Formula  Symmetry  Method  Formation energy [eV per atom]  experimental value
Ti11Li4B6O12  P321, No. 150  r2SCAN meta-GGA  -2.37  -
OsBaN2  P4/mmm, No. 123  r2SCAN meta-GGA  -0.48  -
AlLiSe2  P3m1, No. 156  DFT (PBE)  -0.95  -
Ca2Na8Rb3H7  I4/mmm, No. 139  r2SCAN meta-GGA  -0.26  -
IrBa2B  P2_1/c, No. 14  DFT (PBE)  -0.27  -
BAsS4  I-4  r2SCAN meta-GGA  -0.20  -
BeCu2Zr  Fm-3m, No. 225  DFT (PBE)  -0.10  -
Ta2O3F4  Cmcm, No. 63  HSE06 hybrid DFT  -3.22  -
Zr5GeSb3  P6_3/mcm, No. 193  r2SCAN meta-GGA  -0.89  -
FeCuLi2F6  P1, No. 1  r²SCAN+U  -2.57  -
GaY2TlS4  R-3m, No. 166  HSE06 hybrid DFT  -1.58  -
NaLi3H4  Cmmm  r²SCANh  -0.39  -
SnZnK2Se4  I-4, No. 82  r²SCAN+rVV10  -0.98  -
Cu2NiYLu4  P4/mmm, No. 123  r2SCAN meta-GGA  -0.21  -
HfCaO3  Ima2, No. 46  HSE06 hybrid DFT  -3.40  HfCaO3 (Pnma): formation enthalpy -433 kcal/mol, or -3.755 eV/atom (298 K)
Hf2KS4  P2/m, No. 10  r²SCAN+rVV10  -1.82  -
Rb3Au3P2  R-3m  DFT (PBEsol)  -0.46  -
NaN3  I4/mcm  DFT (PBEsol)  -0.13  NaN3 (R-3m): formation enthalpy 21.71 kJ/mol (298 K)
ReCaCN  P6_3mc, No. 186  DFT (PBE)  -0.20  -
SeO2  Pmc2_1, No. 26  r2SCAN meta-GGA  -0.70  SeO2 (P42/mbc): formation enthalpy -230 kJ/mol, or -0.795 eV/atom (298 K)
PtNb4Hf3  P4/mmm, No. 123  r2SCAN meta-GGA  -0.30  -
MgBaSbH  P4/nmm, No. 129  r2SCAN meta-GGA  -0.89  -
hexagonal Laves phase Ru2Y  -  DFT (PBE)  -0.30  -
HgZr2N  P6_3/mmc, No. 194  r2SCAN meta-GGA  -1.15  -
MnCrS2  Pmmn  r2SCAN meta-GGA  -0.95  -
InNaGeTe4  I-4, No. 82  r²SCAN+rVV10  -0.42  -
SnCl3  P312, No. 149  r2SCAN meta-GGA  -1.12  -
NbSeS  Pm, No. 6  r2SCAN meta-GGA  -1.11  -
GeICl  P21/m  r2SCAN meta-GGA  -0.59  -
Na4TiSe4  Pnma  r²SCAN+rVV10  -1.32  -
LiVWO6  Cm  r²SCAN+rVV10  -2.43  -
PbNbSe2  P-6m2  r2SCAN meta-GGA  -0.84  -